crystal, space group, case, theory, electron work function [eV]
orthorhombic YGe₂(061) surface, "Cmmm, orthorhombic", -, DFT-PBEsol, 4.26
Pd12Au6Sn, R-3, (32-51) surface, DFT-r2SCAN, 5.18
Ca2Au2Bi, Cmmm, (131) surface, r²SCAN+rVV10, 3.36
rock-salt LaSb, Fm-3m, (100) surface, DFT-PBEsol, 3.91
Sr2Rh3Cu, R-3m, (11-23) surface, DFT-r2SCAN, 3.05
hexagonal Mo₃CsTe₃(123̄0) surface, "P6₃/m, hexagonal", -, r²SCAN+rVV10, 3.45
C15b Ni₄MgY(100) surface, -, -, DFT-r2SCAN, 4.01
tetragonal Ga₂Co₃Fe(102) surface, "P4/mmm, tetragonal", -, DFT-r2SCAN, 4.37
orthorhombic Ti₃HfN₂(010) surface, "Amm2, orthorhombic", -, DFT-r2SCAN, 3.61
orthorhombic ZnNi₂Gd₂(001) surface, "Immm, orthorhombic", -, DFT-r2SCAN, 2.54
orthorhombic Dy₃Sb₂Te(103) surface, "Immm, orthorhombic", -, r²SCAN+rVV10, 3.35
tetragonal LaPbO(102) surface, "P4/nmm, tetragonal", -, DFT-r2SCAN, 3.02
rhombohedral Ir₃Ru₄(101̄1) surface, "R3̄m, rhombohedral", -, DFT-r2SCAN, 5.05
cubic IrNiSi(110) surface, "F4̄3m, cubic", no spin, DFT-r2SCAN, 5.05
tetragonal Co₄Fe₃(107) surface, "I4/mmm, tetragonal", -, DFT-r2SCAN, 4.90
tetragonal Al₂Nb₃(201) surface, "P4/mbm, tetragonal", -, DFT-r2SCAN, 4.47
cubic CoTiLiGe(110) surface, "F4̄3m, cubic", no spin, DFT-r2SCAN, 3.19
AlMoB MAB phase(010) surface, "Cmcm, orthorhombic", -, DFT-r2SCAN, 3.19
orthorhombic Lu₃Si₄(110) surface, "Immm, orthorhombic", -, DFT-r2SCAN, 3.82
tetragonal Fe₇Ge(112) surface, "I4/mmm, tetragonal", -, DFT-r2SCAN, 4.14
orthorhombic RuMo₂B₂(100) surface, "Pnnm, orthorhombic", -, DFT-r2SCAN, 4.47
orthorhombic In₂Sc(010) surface, "Cmmm, orthorhombic", -, DFT-r2SCAN, 3.86
orthorhombic GaCu₂Y₃(010) surface, "Cmcm, orthorhombic", -, r²SCAN+rVV10, 3.17
tetragonal Zr₄ScN₄(310) surface, "I4/m, tetragonal", -, DFT-r2SCAN, 2.64
orthorhombic GaY₆S₄(013) surface, "Cmcm, orthorhombic", -, r²SCAN+rVV10, 3.59
orthorhombic Sn₂Ti(010) surface, "Fddd, orthorhombic", -, DFT-r2SCAN, 4.02
HfTe3, P21/m, (001) surface, optB86b-vdW, 5.02
Th2Zn17-type Fe₁₇Y₂(101̄1) surface, -, -, DFT-r2SCAN, 3.79
hexagonal Ti₃C₂As(0001) surface, "P6₃/mmc, hexagonal", -, DFT-PBEsol, 4.97
orthorhombic CuHfSi(101) surface, "Pnma, orthorhombic", -, DFT-r2SCAN, 4.58
tetragonal Cu₃Zr₄(105) surface, "I4/mmm, tetragonal", -, DFT-r2SCAN, 4.04
tetragonal Ti₂Si(001) surface, "I4/mcm, tetragonal", -, DFT (LDA), 4.66